Computed values

When Zr$_3$Ir$_2$AuAl$_3$(10$\bar{1}$0) surface (space group P$\bar{6}$2m) (film 12.6 angstroms in thickness) is calculated with HSE06, the calculated electronic band gap is 0.00 eV. We ran r²SCAN on the neutral V$_{\mathrm{La}}$ defect (site 1 of 4) in La$_7$Ir$_2$Te$_2$ (space group Imm2) (33-atom supercell, referenced to the pure elements) and found that its formation energy is 1.58 eV. When Ga$_2$AlNAs$_2$(010) surface (space group Cm) (film 7.5 angstroms in thickness) is calculated with vdW-DF (remark: doubtful: it includes the strain energy of another functional's geometry), the surface formation energy is 0.57 J/m^2. When Cu$_3$Al$_4$(11$\bar{2}$0) surface (space group R$\bar{3}$m) (film 7.0 angstroms in thickness) is calculated with r²SCAN+D3(BJ), the surface formation energy is 1.56 J/m^2. Experimentally, undoped SiC (2H, P63mc) has a band gap of 3.3 eV (298 K, indirect, approximate). We ran HSE06 on the Cu$_{\mathrm{Si}}$ defect in 2H-silicon carbide (1 out of 36) (remark: doubtful: the moment doesn't fit the electron count, so bands are partly filled on this k-mesh) and found that its calculated width of the largest electronic gap close to E$_F$ is 1.785 eV, its calculated occupied-unoccupied gap is 0.000 eV, its M$_{tot}$ per cell is 1.5 μ_B and its highest spin moment of any atom is 0.378 μ_B. When the (10$\bar{1}$0) facet of AgAlSe$_2$ (silver aluminium selenide) (space group R$\bar{3}$m) (film 6.4 angstroms in thickness) is calculated with HSE12 (remark: doubtful: it includes the strain energy of another functional's geometry), the surface formation energy is 0.22 J/m^2. We ran SevenNet-l3i5 (machine-learned potential) on Nb$_3$W$_5$Mo$_8$ (space group Cmmm) and found that its shear modulus (VRH average) is 57.10 GPa, its Hill-averaged Young's modulus is 159.2 GPa and its Poisson's ratio (Voigt–Reuss–Hill average) is 0.394. We ran MS2 on the Ge$_{\mathrm{Mg}}$ defect in Mg$_3$N$_2$ (magnesium nitride) (space group Ia$\bar{3}$) (1 out of 24) (remark: doubtful: it includes the strain energy of another functional's geometry) and found that its substitution energy is 3.18 eV.